[PBEsol] Ge1 Ti1 V1 (#129), (001) face, 21.0 Å film: electron work function = 3.38 eV
[r2SCAN] Sc2Zn2Sn (P4/mbm), (100) surface, 10.2 Å film: electron work function = 3.51 eV
[PBEsol] Cu2 Li1 P2 Y1, (101̄0) slab, about 14 Å thick: electron work function = 4.64 eV
[MS1] Ni1 Ru1 W2 (#139), (100) face, 7.6 Å film: electron work function = 4.59 eV
[r2SCAN+SOC] Mo1 N1 Ta1 (#129), (101) face, 5.7 Å film: electron work function = 4.55 eV
[rVV10] heazlewoodite-type nickel subselenide, (0001) face, 19.0 Å film: electron work function = 5.33 eV
[r2SCAN] FePt3 (P63/mmc), (10-11) surface, 9.7 Å film: electron work function = 4.91 eV
[PBEsol] Fe1 Mn2 Ni2 Pt1 (#99), (110) face, 5.8 Å film: electron work function = 4.75 eV
[r2SCAN] La2Pt3NiIn2 (P3m1), (11-20) surface, 6.9 Å film: electron work function = 3.34 eV
[PBEsol] Al4 Au1 Pd1, (101) slab, about 14 Å thick ({111} on the underlying cubic axes), with Sn for the outermost Al: electron work function = 4.26 eV
[LDA] Al5 Fe1 (#51), (001) face, 6.9 Å film: electron work function = 4.35 eV
[r2SCAN] Pd3 Te2 (#155), (0001) face, 5.3 Å film: electron work function = 4.59 eV
[r2SCAN+D3(BJ)-ATM] Al3 V5 (#139), (100) face, 3.7 Å film: electron work function = 4.43 eV
[LDA] YNiZnSi2 (I-4m2), (100) surface, 5.9 Å film: electron work function = 4.25 eV
[r2SCAN] Cu1 Hf1 Mo1 Ti1 (#99), (110) face, 9.1 Å film: electron work function = 4.39 eV
[r2SCAN] Ge1 Zr2 (#139), (100) face, 5.8 Å film: electron work function = 3.49 eV
[BEEF-vdW] Ti2Ag (I4/mmm), (100) surface, 7.3 Å film: electron work function = 3.68 eV
[r2SCAN+SOC] Ge2 Pt2 Zn1 (#164), (101̄0) face, 11.2 Å film: electron work function = 4.83 eV
[HSE12] Au3 Cu1 Ni2 Sn6 (#162), (112̄0) face, 3.6 Å film: electron work function = 4.67 eV
[PBEsol] Al5 Ti1 (#12), (010) face, 12.8 Å film: electron work function = 3.99 eV
[HSE06] elemental sodium (Na) (#229), (111) face, 9.6 Å film (remark: doubtful: the k-mesh, or the interpolation on it, may be too coarse): electron work function = 2.50 eV; vs measured: Na (bcc, Im-3m): work function 2.75 eV
[HSE06] Rh4Ni3Ge (I4/mmm), (100) surface, 3.8 Å film (remark: doubtful): electron work function = 4.72 eV
[r2SCAN] HfTi3Si4 (Pmc21), (010) surface, 10.1 Å film: electron work function = 4.02 eV
[LDA] S3 Se7 Sn3 Zr2 (#8), 2D form, 1 layer (remark: doubtful): electron work function = 6.18 eV
[HSE06] Ge2 Ni2 Sc1 (#139), (100) face, 7.7 Å film: electron work function = 4.37 eV
[r2SCAN+SOC] Ba4 In1 Zn2 (#166), (112̄0) face, 8.6 Å film: electron work function = 2.48 eV
[BLYP] Al1 Se2 Y3 (#71), (001) face, 19.0 Å film: electron work function = 2.64 eV
[PBEsol] Au1 Si2 Y2, (100) slab, about 10 Å thick (on the ordered crystal's own axes): electron work function = 3.14 eV
[PBEsol] Ge1 In2 (#225), (110) face, 9.5 Å film: electron work function = 4.21 eV
[r2SCAN+SOC] Ta2 Ti2 Zn1 (#69), (100) face, 3.5 Å film: electron work function = 4.12 eV
[SG4] ordered TaW₀.₅Mo₀.₅C₂ (#156), (112̄0) face, 4.4 Å film: electron work function = 4.11 eV
[PBEsol] Cu1 Ni1 Si1 Sr1 (#187), (112̄0) face, 6.1 Å film: electron work function = 3.42 eV